rhombohedral ZnInGaO4 (R3m, #160), tantalum-for-zinc substitution
functional: r2SCAN
distance from the Ta atom to its nearest neighbour, O (charge +3): 1.87 Å
displacement of the Ta atom from the lattice site (charge +3): 0.04 Å

amorphous SiO2 with 4.1 OH per nm², etch step (*O)2Si(OH)2 + H2O(g) → (*O)Si(OH)3 + *OH (H2O breaking the Si-O back bond), at a site where one Si atom starts bonded to O at 1.60, O at 1.63, O at 1.64, O at 1.64 Å, 1.45 nm² cell
functional: transition-state theory on RPBE//r2SCAN+rVV10
remark: r2SCAN+rVV10 missed its lab check on barriers; a higher saddle may lie on the way; one patch of a glass that a learned potential made; one site of one small amorphous model; the surface is metastable, as it has a lower form
log10 of the rate of crossing the barrier in s⁻¹ (from the gas at 1 Torr, per free site, 25 °C): -18.0
log10 of the rate of crossing the barrier in s⁻¹ (from the gas at 1 Torr, per free site, 250 °C): -9.5
log10 of the rate of crossing the barrier in s⁻¹ (from the gas at 1 Torr, per free site, 600 °C): -4.9